Simulation summary

| Crystal | Case | Theory | Remark | Result |
|---|---|---|---|---|
| HfO₂(001) (monoclinic, clean surface) | ordered monolayer of the carboxylic acid C12H25NO2 (R-COOH → RCOO* + H*, R = 11-aminoundecyl, H* on a surface anion), 2.53 molecules/nm², 2 per cell | r2SCAN+rVV10 on rev-vdW-DF2 geometries | this kind of calculation missed its lab check; such changes were mostly too negative; the surface may rebuild to a lower form; includes a rearrangement of the surface | work function shift ΔΦ on coating (vacuum-level step, excluding band bending) -1.46 eV |
| clean rutile TiO₂(110) | ordered monolayer of the phosphonic acid C11H25O4P (R-PO(OH)2 → RPO3H* + H*, R = 11-hydroxyundecyl, H* on a surface anion), 2.61 molecules/nm², 1 per cell | rev-vdW-DF2 | this kind of calculation missed its lab check; sensitive to the slab's thickness; such changes were mostly too negative | work function shift ΔΦ on coating (vacuum-level step, excluding band bending) -0.43 eV |
| bare TiC(100) | ordered monolayer of the thiol C10H5F17S (R-SH → RS* + ½ H2, R = 1H,1H,2H,2H-perfluorodecyl), 2.68 molecules per nm², 1 per cell | optB88-vdW on rev-vdW-DF2 geometries | this kind of calculation missed its lab check; such changes were mostly too negative; noisy by about 0.05 eV | overlayer-induced change in work function ΔW -0.12 eV |
| ZrO₂(001) (monoclinic, clean surface) | ordered monolayer of the carboxylic acid C9H18O2 (R-COOH → RCOO* + H*, R = octyl, H* on a surface anion), 3.73 molecules/nm², 1 per cell | optB88-vdW on rev-vdW-DF2 geometries | this kind of calculation missed its lab check; such changes were mostly too negative; the surface may rebuild to a lower form; includes a rearrangement of the surface | work function shift ΔΦ on coating (vacuum-level step, excluding band bending) -1.66 eV |
| bare tetragonal SrTiO3(001), TiO2-ended | ordered monolayer of the carboxylic acid C7H6O2 (R-COOH → RCOO* + H*, R = phenyl, H* on a surface anion), 3.3 molecules/nm², 1 per cell | optB88-vdW on rev-vdW-DF2 geometries | this kind of calculation missed its lab check; such changes were mostly too negative | work function shift ΔΦ on coating (vacuum-level step, excluding band bending) -1.16 eV |
| bare (110) surface of NiAl | ordered monolayer of the thiol C12H26S (R-SH → RS* + ½ H2, R = dodecyl), 3.46 molecules/nm², 2 per cell | rev-vdW-DF2 | this kind of calculation missed its lab check; such changes were mostly too negative | overlayer-induced change in work function ΔW -1.07 eV |
| bare w-ZnO(10-10) | ordered monolayer of the thiol C11H24OS (R-SH → RS* + H*, R = 11-hydroxyundecyl, H* on a surface anion), 3.98 molecules/nm², 2 per cell | r2SCAN+rVV10 on rev-vdW-DF2 geometries | this kind of calculation missed its lab check; such changes were mostly too negative | work function shift ΔΦ on coating (vacuum-level step, excluding band bending) -0.87 eV |
| clean Ta(110) | ordered monolayer of the sulfonic acid C12H26O3S (R-SO3H → RSO3* + ½ H2, R = dodecyl), 5.21 molecules/nm², 2 per cell | BEEF-vdW on rev-vdW-DF2 geometries | this kind of calculation missed its lab check; such changes were mostly too negative; its size may be too small, as electrons may leak into the layer | overlayer-induced change in work function ΔW -3.03 eV |
| clean Ni(111) | ordered monolayer of the carboxylic acid C7H5F9O2 (R-COOH → RCOO* + ½ H2, R = 1H,1H,2H,2H-perfluorohexyl), 2.4 molecules/nm², 1 per cell | optB88-vdW on rev-vdW-DF2 geometries | this kind of calculation missed its lab check; such changes were mostly too negative; noisy by about 0.05 eV | overlayer-induced change in work function ΔW 0.33 eV |
| OH-terminated α-Al₂O₃(0001) with a bridging OH density of 15.3 nm⁻² | ordered monolayer of the silanetriol C11H27NO3Si (O-H* + R-Si(OH)3 → O-Si(OH)2R* + H2O, R = 11-aminoundecyl), 3.41 molecules/nm², 2 per cell | optB88-vdW on rev-vdW-DF2 geometries | this kind of calculation missed its lab check; such changes were mostly too negative; the silanes aren't cross-linked | work function shift ΔΦ on coating (vacuum-level step, excluding band bending) 1.01 eV |
| bare WC(0001), ending in W | ordered monolayer of the phosphonic acid C6H7O3P (R-PO(OH)2 → RPO3H* + ½ H2, R = phenyl), 3.42 molecules/nm², 1 per cell | optB88-vdW on rev-vdW-DF2 geometries | this kind of calculation missed its lab check; such changes were mostly too negative; noisy by about 0.05 eV | overlayer-induced change in work function ΔW -2.73 eV |
| clean Nb(110) | ordered monolayer of the phosphonic acid C6H7O3P (R-PO(OH)2 → RPO3H* + ½ H2, R = phenyl), 3.72 molecules/nm², 2 per cell | rev-vdW-DF2 | this kind of calculation missed its lab check; such changes were mostly too negative; a ring has leant over, and binds through its carbons; a proton has passed between the heads, so the equation gives their average form | overlayer-induced change in work function ΔW -1.19 eV |
| clean rutile SnO₂(110) | ordered monolayer of the phosphonic acid C6H6F9O3P (R-PO(OH)2 → RPO3H* + H*, R = 1H,1H,2H,2H-perfluorohexyl, H* on a surface anion), 3.11 molecules/nm², 2 per cell | r2SCAN+rVV10 on rev-vdW-DF2 geometries | this kind of calculation missed its lab check; sensitive to the slab's thickness; such changes were mostly too negative; a proton has passed between the heads, so the equation gives their average form | work function shift ΔΦ on coating (vacuum-level step, excluding band bending) 0.10 eV |
| 4H-SiC(0001), with one OH on each top Si atom | ordered monolayer of the aminosilane C15H35NSi (O-H* + R-SiMe2(NMe2) → O-SiMe2R* + HNMe2, R = undecyl), 2.44 molecules/nm², 1 per cell | rev-vdW-DF2 | this kind of calculation missed its lab check; on the hexagonally stacked one of this polytype's two terraces; such changes were mostly too negative; the uncoated slab has two close forms, which differ in work function | work function shift ΔΦ on coating (vacuum-level step, excluding band bending) -0.23 eV |
| clean β-Ga₂O₃ (010) surface | ordered monolayer of the carboxylic acid C5H10O2 (R-COOH → RCOO* + H*, R = butyl, H* on a surface anion), 2.91 molecules/nm², 2 per cell | r2SCAN+rVV10 on rev-vdW-DF2 geometries | this kind of calculation missed its lab check; such changes were mostly too negative | work function shift ΔΦ on coating (vacuum-level step, excluding band bending) -1.70 eV |
| bare (100) surface of MgO | ordered monolayer of the sulfonic acid C4H10O3S (R-SO3H → RSO3* + H*, R = butyl, H* on a surface anion), 4.55 molecules/nm², 2 per cell | optB88-vdW on rev-vdW-DF2 geometries | this kind of calculation missed its lab check; such changes were mostly too negative | work function shift ΔΦ on coating (vacuum-level step, excluding band bending) 1.34 eV |